Calculated properties

Calculations on KRbF4 (space group Cmmm) with hybrid DFT (HSE06) (remark: doubtful: the cell and its end members may not have kept one structure) yield an energy of mixing from RbF2 and KF2 in the I4/mmm structure of 6.580 meV/atom.
With DFT (r2SCAN), we obtain for ordered K0.75Rb0.25F2 (space group Immm, No. 71) (remark: doubtful: the cell and its end members may not have kept one structure) an energy of mixing from RbF2 and KF2 in the I4/mmm structure of 4.029 meV/atom.